Calculations on ScInSe2 (R-3m) with HSE yield a calculated VBM–CBM gap of 0.5 eV.
Calculations on Sr2GeO4 (P21/c) with HSE yield a calculated VBM–CBM gap of 5.5 eV.